Calculated properties

crystal; symmetry; system; functional; remark; axial ⁹¹Zr hyperfine coupling b (A∥ = a + 2b) [MHz]
baddeleyite (zirconia); -; La_Zr–Ga_Zr, charge -1, spin 1/2, about C1 symmetry, nucleus: Zr with 7 O at 2.02 to 2.34 Å, 2.14 Å from the atom with the most spin; PBEsol on HSE06 geometries; "this charge is never the stable one; the isotropic part lacks core polarization"; -1.12
HfZrO4; Pc; Ga on Hf's site next to Ti on Hf's site, polar orthorhombic phase, Hf and Zr in alternate (001) planes, charge 0, spin 1/2, about C1 symmetry, nucleus: Zr with 7 O at 2.03 to 2.25 Å, 2.18 Å from the atom with the most spin; r2SCAN on HSE06 geometries; "hardly checked against measurements for such a metal; a lower, rearranged state exists; the isotropic part lacks core polarization; in a test radical the isotropic part was over 25% off the all-electron value"; -0.39